First-principles data

| formula | space group | method | remark | result |
|---|---|---|---|---|
| orthorhombic Al6As5Sb | C222, no. 21 | DFT (PBEsol) | - | orientationally averaged effective hole mass (harmonic average) 0.257 m0; Voigt–Reuss–Hill shear modulus 37.09 GPa; modulus of elasticity (Hill average) 94.24 GPa; Poisson's ratio (Voigt–Reuss–Hill average) 0.271; Vickers hardness H_V from an empirical formula 5.600 GPa |
| monoclinic BeHgS2 | Cm, no. 8 | BEEF-vdW | - | orientationally averaged effective hole mass (harmonic average) 0.417 m0 |
| rhombohedral NaScTe2 | R3m, no. 160 | TASK | doubtful | orientationally averaged effective hole mass (harmonic average) 0.374 m0 |
| Zn6S3Se2Te | R3m | r2SCAN meta-GGA | - | orientationally averaged effective hole mass (harmonic average) 0.330 m0 |
| monoclinic PbMgS2 | C2/m, no. 12 | r2SCAN meta-GGA | - | orientationally averaged effective hole mass (harmonic average) 0.695 m0 |
| trigonal strontium arsenide | P-3m1, no. 164 | DFT-LDA | - | orientationally averaged effective hole mass (harmonic average) 0.241 m0 |
| trigonal lithium hexafluorosilicate | P-31m, no. 162 | DFT (PBEsol) | doubtful | orientationally averaged effective hole mass (harmonic average) 6.343 m0 |
| monoclinic Hg4Mg2SeS5 | Cm, no. 8 | r2SCAN meta-GGA | - | orientationally averaged effective hole mass (harmonic average) 0.374 m0; highest Γ-point phonon frequency of the simulation cell 347.1 cm⁻¹; enthalpy of mixing ΔH_mix from the Cmc21 end members MgHg2S3 and MgHg2Se3 7.608 meV/atom |
| trigonal SnBa2Te3 | P-3m1, no. 164 | DFT (PBEsol) | - | orientationally averaged effective hole mass (harmonic average) 0.625 m0; Voigt–Reuss–Hill shear modulus 18.84 GPa; modulus of elasticity (Hill average) 48.09 GPa; C11 58.64 GPa; C12 17.48 GPa |
| rhombohedral GaCdAsS | R3m, no. 160 | DFT (PBEsol) | - | orientationally averaged effective hole mass (harmonic average) 0.096 m0; Voigt–Reuss–Hill shear modulus 29.40 GPa; modulus of elasticity (Hill average) 76.64 GPa; C11 108.6 GPa; C12 42.51 GPa |
| HgTlAlSeTe3 | P1 | TM | - | orientationally averaged effective hole mass (harmonic average) 0.230 m0 |
| HfTiSe4 | P21 | MS0 | - | orientationally averaged effective hole mass (harmonic average) 0.342 m0; enthalpy of mixing ΔH_mix from the P21/c end members HfSe2 and TiSe2 10.12 meV/atom |